Calculated properties

C<sub>6</sub>Ge<sub>6</sub>Si<sub>3</sub>Sn in #6; rSCAN; electron band mass: 0.31 mₑ
CH<sub>4</sub>N<sub>2</sub>S in #14, under 2 GPa pressure; HISS; electron band mass: 0.85 mₑ
GeH<sub>4</sub> in #217, under 1 GPa pressure; r2SCAN+D3(BJ) (remark: doubtful: two programs disagree under rVV10); electron band mass: 0.84 mₑ
La2Hf2SiO9 in C2/m, on the lattice of La2Ti2SiO9; DFT (PBEsol); electron band mass: 1.13 mₑ
AlBaCa<sub>2</sub>FO<sub>4</sub> in #140; DFT (r2SCAN); electron band mass: 1.37 mₑ
BBrO<sub>3</sub>Sn<sub>2</sub> in #150; LAK; electron band mass: 0.77 mₑ
C<sub>4</sub>H<sub>6</sub>Cl<sub>10</sub>Ge<sub>4</sub> in #2; r2SCAN+D3(BJ) (remark: doubtful); electron band mass: 1.79 mₑ
CdPbS<sub>4</sub>Tl<sub>2</sub> in #121; hybrid DFT (HSE06); electron band mass: 0.47 mₑ
C<sub>6</sub>H<sub>10</sub>Cl<sub>4</sub>N<sub>4</sub>Pt in #2, under 2 GPa pressure; MS0; electron band mass: 2.53 mₑ
HfLi<sub>2</sub>SSe<sub>2</sub> in #12; WC (remark: doubtful); electron band mass: 0.73 mₑ
NbO<sub>5</sub>V in #129, uniaxially strained by +2% along [001], zero transverse strain; DFT (PBEsol) (remark: doubtful); electron band mass: 0.92 mₑ
CsRbCa2P2 in P4mm; r2SCAN+D3(BJ); electron band mass: 0.30 mₑ
kyanite (Al2SiO5) in P-1, -3.6% biaxial strain in the (100) plane, other dimensions held; DFT (r2SCAN); electron band mass: 0.44 mₑ
Pb3O4 in Pbam, +1% uniaxial strain along [100]; optB88-vdW; electron band mass: 0.60 mₑ
BGaN<sub>2</sub> in #156; SCAN; electron band mass: 0.35 mₑ
CdPbCl6 in R-3; GLLB-SC; electron band mass: 0.62 mₑ
Ba<sub>3</sub>In<sub>2</sub>O<sub>5</sub>Se in #123; DFT (r2SCAN); electron band mass: 0.22 mₑ
HfO<sub>4</sub>Ti in #113, (001) biaxial strain, ε = -0.5%; DFT (r2SCAN) (remark: doubtful); electron band mass: 4.44 mₑ
CsScS2 in P63/mmc, at 1.5 GPa; DFT (r2SCAN); electron band mass: 0.56 mₑ
C<sub>4</sub>H<sub>10</sub>N<sub>2</sub>O<sub>2</sub> in #62, (100) biaxial strain, ε = +0.8%; HSE06+D3; electron band mass: 2.15 mₑ
CS2 in Cmce; PBEsol+D3 (remark: doubtful); electron band mass: 1.60 mₑ
spinel CdAl2O4 in Fd-3m, at 4 GPa; optB88-vdW; electron band mass: 0.32 mₑ
gahnite (Al<sub>2</sub>O<sub>4</sub>Zn); hybrid DFT (HSE06); electron band mass: 0.37 mₑ
IrKSe<sub>2</sub> in #166; DFT (PBEsol); electron band mass: 0.30 mₑ